DFT results

| crystal | space group | theory | result |
|---|---|---|---|
| TaMoN<sub>2</sub> | P6<sub>3</sub>/mmc, #194 | DFT (LDA) | density of states within about 0.4 eV of the Fermi level 0.290 states/eV per atom |
| InGa<sub>2</sub>Al<sub>3</sub>As<sub>6</sub> | Pm, #6 | HSE06@PBE | calculated widest gap near the Fermi level 1.522 eV; calculated gap between filled and empty levels 1.522 eV |